At the r2SCAN level, MnRe3Th2 (P6_3/mmc) shows a compression modulus of 164 GPa.
According to r2SCAN, Ag3SbS3 (R3) has a crystallographic density D_x of 4.63 g cm⁻³, an E_hull (compound itself excluded from the hull) of 53 meV atom⁻¹ and a cohesive energy of the solid of 3.02 eV atom⁻¹. Experimentally, Ag3SbS3 (R3c) has a density of 5.85 g/cm³.
According to the Bethe-Salpeter equation (on r2SCAN's bands), Be2GeSiN4 (Pm) has a BSE binding energy of the lowest singlet exciton of 0.265 eV and an energy of the first bright exciton relative to the lowest singlet exciton of 0.000 meV.
At the r2SCAN+rVV10 level, Ag3Cs3F13 (P-1) (remark: the magnetic order is undecided) shows a net spin moment of 0.00 Bohr magnetons per atom.